DFT results

1. film of HfO<sub>2</sub> on SiO<sub>2</sub>-covered Si(110), Hf atom (bonded to 5 O at 1.97 to 2.22 Å; 2.3 Å from the defect's centre; 1.4 Å into the amorphous HfO2 from the SiO2/HfO2 interface nearest the channel's upper face) at an O vacancy (charge 0; 0.6 Å into the amorphous SiO2 from the SiO2/HfO2 interface nearest the channel's upper face) in a stack: r2SCAN ΔSCF on HSE06 geometries (remark: atoms' shifts narrowly missed their lab check; one small model of the interface; a final state kept from drawing electrons into an empty level; the frozen core made Hf's shifts 21% too large in test molecules) core-level Hf 4f binding-energy shift (relative to the mean line inside the amorphous HfO2 without the defect) -0.02 eV